Calculated properties

Compound, Space group, System, Functional, Result
CaCuPtGe2, I-4m2, "neutral Pt_Ge, supercell of 25 atoms", r2SCAN meta-GGA, density of states within about 0.4 eV of the Fermi level 0.409 states/eV per atom
Y2FeAl2Ga4, I4/mmm, -, PBEsol+SOC, "density of states within about 0.4 eV of the Fermi level 0.473 states/eV per atom; largest spin moment on one atom 1.415 μB; largest orbital moment on one atom, in size 0.072 μB"